Simulation summary

GeSi2O6 (space group C2, monoclinic) (+1% equibiaxial strain in (100)) was studied in r²SCAN, where its effective mass of electrons equals 0.53 m0. ordered Si0.5Ge2.5N4 (space group Pm, monoclinic) (uniaxially strained by +0.8% along [010]) was studied in PBE, where its effective mass of electrons equals 0.27 m0. Within WC+SOC, PbF2 (space group Fm-3m) is found to have an effective mass of electrons of 0.74 m0. In4TeSeS2 (space group P3m1) was studied in r²SCAN+rVV10, where its effective mass of electrons equals 0.11 m0. Within r²SCAN+rVV10, a sheet of Hf2ZrS2Se4 (+0.75% uniaxial strain in its plane, at right angles to a shortest lattice vector) (remark: doubtful) is found to have an effective mass of electrons of 0.43 m0. Within r²SCAN+rVV10, ordered Ge0.5Si0.5C (space group P-4m2, tetragonal) is found to have an effective mass of electrons of 0.30 m0. Rb5AgTe3 (space group P-62m, hexagonal) (at a pressure of 2 GPa) was studied in LDA, where its effective mass of electrons equals 0.20 m0. Within optB88-vdW, LiCuIn2Te4 (space group I-4, tetragonal) (+3% equibiaxial strain in (001)) is found to have an effective mass of electrons of 0.09 m0. ordered Ca0.5Sr0.5TiO3 (space group Pmm2, orthorhombic) was studied in PBE, where its effective mass of electrons equals 0.67 m0. w-BN (space group P63mc) (+2.4% uniaxial strain along [1-100], other dimensions held) was studied in PBEsol, where its effective mass of electrons equals 0.42 m0. A 2D sheet of HgVSe2S (at the lattice parameters of HgPSe2S) was studied in PBEsol, where its effective mass of electrons equals 0.75 m0. Within PBE, ordered CsPbCl1.5Br1.5 (space group P-4m2, tetragonal) (+2% equibiaxial strain in (001)) is found to have an effective mass of electrons of 0.27 m0. Within GLLB-SC, ordered Si0.625Ge0.375 (space group P-43m, cubic) (-1.2% equibiaxial strain in (111)) is found to have an effective mass of electrons of 0.32 m0. Within r²SCAN+rVV10, ordered MoS0.75Te1.25 (space group Cm, monoclinic) (uniaxially strained by -3.6% along [010]) is found to have an effective mass of electrons of 0.60 m0. Within PBEsol, ordered ZnS0.6Te0.4 (space group C2, monoclinic) is found to have an effective mass of electrons of 0.12 m0. Cs3BiSbI9 (space group P3m1, trigonal) was studied in PBE, where its effective mass of electrons equals 0.32 m0.